Calculated properties

We ran r²SCAN on Ti at the Σ27 (115)[1-10] symmetric tilt grain boundary in fcc Cu (one solute atom per 1.00 nm²) (remark: not checked against measurements) and found that its free-surface segregation energy from a substitutional site in bulk Cu (negative if bound) (solute at its most stable site on either fracture surface) is -0.16 eV.